Within DFT (PBEsol), Sc3Se2SF3 in R32 (remark: doubtful) is found to have a mean electronic relative permittivity of 9.047 and a long-wavelength refractive index (mean over directions) of 3.008.
Within PBEsol+U, cubic SrTiO3 in Pm-3m (+2.25% shear strain between [110] and [001]) is found to have a mean electronic relative permittivity of 5.633 and a long-wavelength refractive index (mean over directions) of 2.373. When unstrained SrTiO3 (Pm-3m) is measured, the electronic permittivity is 6.1 (from refractive index squared) and the refractive index is 2.409 (single crystal, at 589 nm).
AgSbS2 in Pnma was studied in DFT (PBEsol) (remark: doubtful), where its mean electronic relative permittivity equals 12.11 and its long-wavelength refractive index (mean over directions) equals 3.480.
Within DFT (PBEsol), Na2ZnSnSe3S in Cm (remark: doubtful) is found to have a mean electronic relative permittivity of 5.582 and a long-wavelength refractive index (mean over directions) of 2.363.
Within r2SCAN meta-GGA, CaZn3SeTe3 in R3m (at 6 GPa) is found to have a mean electronic relative permittivity of 6.582, a long-wavelength refractive index (mean over directions) of 2.566 and a birefringence (extraordinary less ordinary index) of -0.130.
CsKRb2Br4F4 in Amm2 was studied in r2SCAN meta-GGA, where its mean electronic relative permittivity equals 2.696 and its long-wavelength refractive index (mean over directions) equals 1.642.
TiPt2O6 in P-31m was studied in DFT (PBEsol) (remark: doubtful), where its mean electronic relative permittivity equals 12.11, its mean lattice thermal conductivity at 300 K equals 33.12 W/(m K), its lattice thermal conductivity across the c axis at 300 K equals 38.80 W/(m K), its lattice thermal conductivity along the c axis at 300 K equals 21.77 W/(m K), its mean lattice thermal conductivity at 300 K with a single isotope of each element equals 33.64 W/(m K) and its long-wavelength refractive index (mean over directions) equals 3.481.
Cd4ZnS5 in R3m was studied in r²SCAN+D4, where its mean electronic relative permittivity equals 5.508 and its long-wavelength refractive index (mean over directions) equals 2.347.
Al2Te5 in I4/m was studied in DFT (PBEsol), where its mean electronic relative permittivity equals 14.14 and its long-wavelength refractive index (mean over directions) equals 3.760.
Rb2TiBr2Cl4 in I4/mmm was studied in DFT (PBEsol), where its mean electronic relative permittivity equals 3.697, its long-wavelength refractive index (mean over directions) equals 1.923 and its birefringence (extraordinary less ordinary index) equals 0.090.
Within r²SCAN+D3(BJ)-ATM, K5NaO2Po in P4/mmm (remark: doubtful) is found to have a mean electronic relative permittivity of 3.524 and a long-wavelength refractive index (mean over directions) of 1.877.
Cs2PtH2 in I4/mmm was studied in r2SCAN meta-GGA, where its mean electronic relative permittivity equals 4.408 and its long-wavelength refractive index (mean over directions) equals 2.100.
SrCa2As2 in P-3m1 was studied in EV93, where its mean electronic relative permittivity equals 6.798 and its long-wavelength refractive index (mean over directions) equals 2.607.
SrCd2O3 in Immm was studied in r2SCAN meta-GGA (remark: doubtful), where its mean electronic relative permittivity equals 4.836 and its long-wavelength refractive index (mean over directions) equals 2.199.
Within r²SCAN+D3(BJ)-ATM, beta-Al2TiO5 in Cmcm (-0.75% (100) biaxial strain) is found to have a mean electronic relative permittivity of 3.848 and a long-wavelength refractive index (mean over directions) of 1.962. In experiments on unstrained Al2TiO5 (orthorhombic, Cmcm), the refractive index is 2.04 (at 589 nm, greatest principal value).
Within DFT-LDA, SrMgO2 in I41/amd is found to have a mean electronic relative permittivity of 3.768, a long-wavelength refractive index (mean over directions) of 1.941 and a birefringence (extraordinary less ordinary index) of -0.059.
Within DFT (PBEsol), Na3H2F in I4/mmm is found to have a mean electronic relative permittivity of 2.679, a long-wavelength refractive index (mean over directions) of 1.637 and a birefringence (extraordinary less ordinary index) of -0.035.
Within DFT (PBEsol), Al2SnTe in I-42d (remark: doubtful) is found to have a mean electronic relative permittivity of 13.66, a mean lattice thermal conductivity at 300 K of 14.53 W/(m K), a lattice thermal conductivity across the c axis at 300 K of 15.15 W/(m K), a lattice thermal conductivity along the c axis at 300 K of 13.28 W/(m K), a mean lattice thermal conductivity at 300 K with a single isotope of each element of 15.08 W/(m K) and a long-wavelength refractive index (mean over directions) of 3.696.
Cs2AgInCl6 double perovskite in Fm-3m was studied in HLE16, where its mean electronic relative permittivity equals 2.709, its long-wavelength refractive index (mean over directions) equals 1.646 and its birefringence (extraordinary less ordinary index) equals 0.000.
Ca2RuH6 in Fm-3m was studied in DFT-LDA, where its mean electronic relative permittivity equals 5.001, its long-wavelength refractive index (mean over directions) equals 2.236 and its birefringence (extraordinary less ordinary index) equals 0.000.
Li2PbSnS2Se2 in C2 was studied in r2SCAN meta-GGA, where its mean electronic relative permittivity equals 6.989 and its long-wavelength refractive index (mean over directions) equals 2.644.
Within DFT (PBEsol), Mg4HgS5 in R3m (remark: doubtful) is found to have a mean electronic relative permittivity of 5.028, a mean lattice thermal conductivity at 300 K of 5.723 W/(m K), a lattice thermal conductivity across the c axis at 300 K of 8.063 W/(m K), a lattice thermal conductivity along the c axis at 300 K of 1.044 W/(m K), a mean lattice thermal conductivity at 300 K with a single isotope of each element of 5.884 W/(m K) and a long-wavelength refractive index (mean over directions) of 2.242.
Na2SnF6 in P-31m was studied in DFT (PBEsol), where its mean electronic relative permittivity equals 2.038, its long-wavelength refractive index (mean over directions) equals 1.428 and its birefringence (extraordinary less ordinary index) equals 0.004.
Within DFT (PBEsol), Zr2Pt2GaSb in I-42d (uniaxial strain ε = +1.6% along [110]) (remark: doubtful) is found to have a mean electronic relative permittivity of 17.79 and a long-wavelength refractive index (mean over directions) of 4.218.